Simulation summary

- clean monoclinic HfO2(001) surface, C atom (in C5HF6O2; bonded to 3 F and C; C-F 1.32 to 1.41 Å, C-C 1.56 Å) of reacted hexafluoroacetylacetone (enol) (split into C5HF6O2 (on Hf and O) and H (on O)), coverage 0.95 × 10¹⁴ cm⁻²: PBEsol ΔSCF on r2SCAN+rVV10 geometries (remark: not checked against measurements; the surface is metastable, as it has a lower form; other products may be lower; less sure, as electrons probably drifted into a level that the hole pulls down) core-level C 1s binding-energy shift (relative to C bonded to 3 F and C in gaseous Hhfac, 1.32, 1.34, 1.35 and 1.54 Å from its heavy neighbours) -1.44 eV
- α-cristobalite SiO2 (101) with a trimethylsiloxy grafting density of 2.4 nm⁻² and a surface OH density of 2.4 nm⁻², C atom (in a molecule with no bond to the surface; bonded to 3 H and N; one of 6 alike) of intact adsorbed SiH(NMe2)3, coverage 0.61 × 10¹⁴ cm⁻²: HSE06 ΔSCF on r2SCAN+rVV10 geometries (remark: not checked against measurements; one of several forms of this termination) core-level C 1s binding-energy shift (relative to C bonded to 3 H and N in gaseous SiH(NMe2)3) -0.80 eV